First-principles data

When a Cl atom (in Cl4Ta; bonded to Ta, and to In of the surface) of reacted TaCl5 (split into Cl4Ta (on In and O) and Cl (on Ga)) on a-InGaZnO4 (6.9 OH/nm²) (surface concentration Γ = 0.86 nm⁻²) is calculated with PBEsol ΔSCF on r2SCAN+rVV10 geometries (remark: its lab check passed, but had no case like this; one small patch, and a learned potential made the glass; the surface is metastable, as it has a lower form; other products may be lower), the Cl 2p3/2 core ionization energy (relative to the vacuum level of the surface with no adsorbate, calibrated using one experimental peak) is 203.36 eV.